First-principles data

| compound | space group | system | theory | formation energy [eV] |
|---|---|---|---|---|
| Al2Cu | Cmcm | neutral Cu vacancy, Al-rich limit, 36-atom supercell | DFT (r2SCAN) | 0.6 |